rhombohedral FeCo<sub>3</sub> (11-20) surface [R-3m], d<sub>slab</sub> = 4.9 Å by hybrid DFT (HSE06) → calculated E<sub>gap</sub> 0.00 eV
Hf4Nb3C7 [C2/m] by DFT (r2SCAN) → calculated E<sub>gap</sub> 0.00 eV